Computed values

B3LYP-D4/C-PCM gives the second transition state in the aqueous cleavage of the Si-O bond of SiF3-OHf(OH)3 (a cluster model of a silicate of Hf) by F⁻ (3 further explicit waters, etchant at 1 mol/L, associative path; at this point: 2 H transfers) a silicon–oxygen separation along the bond to the leaving group of 1.639 Å and an imaginary frequency magnitude of 802 1/cm.
r2SCAN-D4//ωB97X-D3(BJ) gives the gas-phase ion-pair formation e⁻ + RhCp(NCMe) → Rh(NCMe)⁺ (rearranged) + Cp⁻ + e⁻ (NCMe: acetonitrile) (remark: not checked against measurements) a thermochemical reaction threshold ΔE(0 K) of 8.40 eV.
r2SCAN with a full core hole predicts that an O atom (neighbours Ga at 1.82 Å (which has 4 O), Zn at 2.03 Å (4 O), In at 2.10 Å (6 O)) in InGaZnO4 (amorphous, quench rate = 3 K/ps) (defect-free, quenched sample 5, 1 eV broadening, energy scale calibrated to ZnO's measured peak) (remark: not checked against measurements; a learned potential made the glass) has an O K-edge XANES peak height (absolute cross section, peak 1 of 2) of 1.09 Mb and an O K-edge absorption cross section at the 2nd of 2 peaks of 0.84 Mb.
HSE06//r2SCAN+rVV10 gives an isolated Fe atom adsorbed on the basal plane of single-layer 1T-ZrS2 (remark: the same calculation in r2SCAN+rVV10 missed its lab check on barriers; the program warned about an electronic state; may depend on the cell and k-mesh; assumes that the spin changes freely along the path) an E_a for hopping along the fast-diffusion direction of 0.838 eV.
r2SCAN+rVV10 predicts that a wurtzite Al0.75Sc0.25N(0001) film sandwiched between two V(110) electrodes under short-circuit boundary conditions (8 cation planes thick, ordered alloy with zigzag chains of the rarer cation, bcc V strained to fit the film, single domain) (remark: not checked against measurements; the electrode is strained by up to 5.3%; an interface reacted) has a zero-field surface-normal polarization of the local structure at mid-thickness (layered hexagonal P6₃/mmc phase taken as P = 0) of 119.9 μC cm⁻², a D at the film center of 121.5 μC cm⁻² and an ε_zz at the film center (relative to bulk at the same in-plane lattice) of 0.4 %.
PBEsol on r2SCAN geometries gives P on Zr's site in amorphous Zr41Si11N48 (mean over sites) (remark: not checked against measurements; a learned potential made the glass; some hops don't start from their lowest state; sites were chosen for an easy hop of the host's atom) a vacancy-mediated migration barrier into an adjacent Zr vacancy of 1.03 eV.
ωB97M-V/SMD//B3LYP-D4 predicts that the Sc-N hydrolysis step in acidic wet etching of ScN (modeled by the Sc(OH)2(H2O)-NHSc(OH)2(H2O) cluster) with aqueous H3O⁺ (3 further explicit waters, etchant at 1 mol/L, hydrolysis) (remark: this method missed its lab check; the metal has fewer neighbors than in many solids, so may react far more easily than its film; the metal may hold too few waters; ωB97M-V's barriers on metals are below measured ones; forms with a further bridge, which can be much lower, were left out) has an activation free energy at 25 °C (largest rise from the reactants or any earlier minimum) of 55.4 kJ mol⁻¹ and a per-bond log10 TST rate (rate in s⁻¹) for 1 M etchant at T = 25 °C of 3.1.
r²SCAN predicts that an O atom (bonded to 1 In and 3 Zn; 2.66 Å from the defect) at an O vacancy with one H 3.9 Å away (charge -1; as H on metal; the missing O was bonded to 1 In and 3 Zn; the metals nearest to the vacant site are Zn at 1.5 Å, Zn at 1.7 Å, Zn at 1.8 Å, Zn at 2.6 Å and Zn at 2.9 Å) in amorphous In-Zn mixed oxide with a molar In-to-Zn ratio of 1:3 (remark: such values missed their lab check; a learned potential made the glass; metals trap two of the electrons, and in HSE06 such forms are almost never as stable as charge +1) has a ¹⁷O QCC (C_Q) of -2.51 MHz and an asymmetry η_Q of the quadrupole coupling tensor of 0.80.
ωB97M-V/SMD//B3LYP-D4 gives the breaking of the Si-N bond by OH⁻(aq) in SiN_x modeled as the cluster Si(OH)3-NHSiH3 (2 further explicit waters, etchant at 1 mol/L, associative path) (remark: this method missed its lab check) a reactant-complex free energy at 25 °C, referenced to the free reactants of -19.3 kJ mol⁻¹, a Gibbs free energy of the first transition state (Si-O bond formation) relative to the separated reactants at 25 °C of 30.7 kJ mol⁻¹, a free-energy difference at 25 °C (first intermediate, an adduct, minus separated reactants) of 0.9 kJ mol⁻¹, a relative free energy of the second transition structure (H transfer) at 25 °C, with the sum of the isolated reactants set to zero of 34.1 kJ mol⁻¹, a relative Gibbs energy of the adduct INT2 (25 °C, separated reactants as zero) of 30.0 kJ mol⁻¹ and a ΔG_PC relative to isolated reactants (T = 25 °C) of -45.3 kJ mol⁻¹.
harmonic transition-state theory on RPBE//rev-vdW-DF2 predicts that NH_ads + O_ads -> OH_ads + N_ads on RuAl(110) (mixed Al/Ru-terminated) has a 200 °C forward rate constant per site at unit coverages, log10(k/s⁻¹) of 0.2, a 300 °C forward rate constant per site at unit coverages, log10(k/s⁻¹) of 2.5, a 400 °C forward rate constant per site at unit coverages, log10(k/s⁻¹) of 4.2 and a log10 k_b (s⁻¹ per site, unit coverages) at 300 °C of 4.7.
HSE gives a nearest-neighbor Cl_O–N_O pair in α-Al2O3 [R-3c] (charge +1, spin 1/2, about C1 symmetry, nucleus: N with 4 Al at 1.91 to 2.02 Å, part of the defect and with the most spin) a smallest-magnitude principal value of the ¹⁴N hyperfine tensor of -16.2 MHz, a ¹⁴N HFC principal value A_ii (second largest in magnitude) of -16.4 MHz, a ¹⁴N HFC tensor principal value of greatest magnitude of 99.7 MHz and a core spin-polarisation contribution to the ¹⁴N Fermi contact term of -38.0 MHz.
optB88-vdW//rev-vdW-DF2 gives the HCHO* → HCO* + H* step on Mo(110) with a PhCH3 precoverage of 1.1 nm⁻² (1.75 nm² cell) (remark: the same calculation in rev-vdW-DF2 missed its lab check on clean surfaces' barriers) a reaction barrier measured from the adsorbed reactant of 0.42 eV and a reverse barrier referenced to the products adsorbed separately of 0.87 eV.
ωB97X-D3(BJ) predicts that the pre-reaction complex of the gas-phase protolysis ScCl2F + HF → ScClF2 + HCl (singlet) has a ΔS(298 K, 1 bar) relative to separated reactants of -123.8 J/(mol K) and an overall charge on the first reactant's atoms by Hirshfeld (stockholder) partitioning of -0.12 e.
r2SCAN on r2SCAN+rVV10 geometries predicts that the adsorbed product of the step O-SbCl2* + Te(SiMe3)2 → O-SbCl(Te(SiMe3))* + SiMe3Cl (earlier: SbCl3 binds at O-H and loses Cl as HCl) on hydroxylated α-cristobalite SiO2(101) (single silanols, 4.9 OH/nm²) (coverage 0.61 per nm²) (remark: the product may have lower forms) has a change in vacuum level on adsorption (after minus before) of -0.10 eV.
HSE06 band edges on the r2SCAN+rVV10 line-up predicts that a shorted capacitor of tetragonal (P42/nmc) Hf0.5Zr0.5O2 (100) between RuAl(110) electrodes (8 cation planes thick, ordered alloy, clamped to the polar phase's lattice, pseudocubic indices, fourfold axis in the plane along the polar phase's long axis, CsCl-type RuAl strained to fit the film, abrupt single-domain model) (remark: this method missed its lab check) has an average electron Schottky barrier of the top and bottom interfaces of 1.74 eV and a (Φ_p,top + Φ_p,bottom)/2 of 4.25 eV.
HSE predicts that V_O with added N near the a-Hf0.5Zr0.5O2/a-SiO2 interface (1.2 Å into the amorphous Hf0.5Zr0.5O2 from interface 1) (remark: one site in one model; the defect moves or rebonds away from this site; its depth differs with its charge) has a net spin polarization N↑ − N↓ in charge state +2 of 1 μB, a N–O bond length, the shortest bond of the N atom, in charge state +2 of 1.301 Å, an IAO charge of the N atom, charge state +2 of -0.37 e and a Hirshfeld spin moment of the N atom carrying the most spin, charge state +2 of 0.52 μB.